First-principles data

compound	case	functional	remark	¹¹⁵In nuclear quadrupole coupling constant (C_Q) [MHz]	quadrupolar asymmetry parameter η_Q
amorphous InGaZnO4 (a-InGaZnO4)	In atom (bonded to 6 O at 2.15 to 2.28 Å), non-defective cell, melt-quench realization 1	DFT-r2SCAN	such values missed their lab check, which had only other elements; a learned potential made the glass	-135	0.27